Computed values

crystal, case, theory, remark, result
the gas-phase dissociation allyl⁻ → CH2CHCH⁻ + H, parent molecule: allyl radical, ωB97M-V//ωB97X-D3(BJ), not checked against measurements, dissociation energy at 0 K 4.28 eV
dissociation of adsorbed (CH3)3CNH2 into adsorbed (CH3)3CNH and H on Mo(111), -, harmonic transition-state theory on rev-vdW-DF2, this method missed its lab check on barriers, "log10 of the forward rate constant in s⁻¹ (200 °C) 6.6; log10 of the forward rate constant in s⁻¹ (300 °C) 7.6; log10 of the forward rate constant in s⁻¹ (400 °C) 8.3; log10 of the backward rate constant in s⁻¹ (300 °C, per site at unit coverages) 0.0; log10 of the reaction probability per collision from the gas (300 °C) 0.0"
oxygen-deficient Al-doped rutile TiO2 (2 Ti-site Al and 1 O vacancy in 8 f.u.), "film orientation: (100), biaxial strain: -2%, configuration: lowest-energy found, space group: P1, axes: ideal rutile, single domain, T: 0 K, strain fixed", r²SCAN+rVV10 with PBEsol's Born charges and ε∞, this method missed its lab check; r2SCAN+rVV10 missed a lab check of how strain shifts anatase's soft mode; undoped rutile TiO2 comes out much too soft, "polarization induced by 1 MV/cm (normal to the film, in the softer sense) 2.85 μC/cm²; energy density stored at 1 MV/cm (normal to the film, in the softer sense) 1.45 J/cm³"
dissociation of adsorbed CH3N(C)CH3 into adsorbed CH3N(C)CH2 and H on Cu(111), -, r²SCAN+rVV10//rev-vdW-DF2, not checked against measurements, reaction energy (each species adsorbed separately) 1.08 eV
hydrogenated amorphous carbon (a-C:H) with 36% H (modelled as C96H54), "reaction C=C + HF → C(F)-CH of one molecule with one C=C bond, at one 1.34 Å bond picked for a low transition state, with the attacked C bonded to 3 C, and the double bond's other C to 1 H and 2 C at angles of 116° and 128° to the bond, with the molecule beside it, before it reacts", r²SCAN+rVV10, the glass is a bond-switching model, distance from the attacked C to the double bond's other C 1.35 Å; distance from the attacked C to the molecule's F 2.81 Å; distance from the molecule's F to the transferred H 0.97 Å; distance from the double bond's other C to the transferred H 1.86 Å
gas-phase ion-pair formation e⁻ + V(OiPr)3 → V(OiPr)2⁻ + OiPr⁺ (rearranged) + e⁻, -, B2GP-PLYP-D3(BJ)//ωB97X-D3(BJ), not checked against measurements; spin-contaminated, thermochemical threshold energy at 0 K 9.04 eV
hydrogen interstitial (H_i) in amorphous Ga-Zn oxide with Ga:Zn = 1:1, "mean over 4 sites with 3 Zn around the hydroxyl's O, Fermi level at the conduction band minimum, against ½H2", HSE06, a learned potential made the glass; not checked against measurements, formation energy (charge +1) -0.32 eV
amorphous InGaZnO4 of low density (4.75 g/cm³), "H atom (neighbours Zn at 1.68 Å (which has 3 O), In at 1.90 Å (5 O); nearest O at 2.69 and 2.79 Å) at interstitial H (charge -1; as H on metal; nearest metals Zn at 1.7 Å, In at 1.9 Å, In at 3.4 Å, Zn at 3.5 Å and Ga at 3.5 Å)", LAK on r²SCAN geometries, "such values missed their lab check, which had only other elements; a learned potential made the glass; usually not the lowest form at this charge; includes a lasting rearrangement of the glass", quadrupole coupling C_Q of ²H 0.057 MHz; field-gradient asymmetry η 0.47